Calculated properties

Hg2SnGeP4 (I-4, #82) | N12 | computed direct gap Eg,dir: 0.162 eV